[DFT-HSE06] SrCu2Si2 (I4/mmm, #139): DOS within ~0.2 eV of EF = 0.266 states/eV per atom
[LDA (VWN)] CaZnSi (P6_3/mmc, #194): DOS within ~0.2 eV of EF = 0.249 states/eV per atom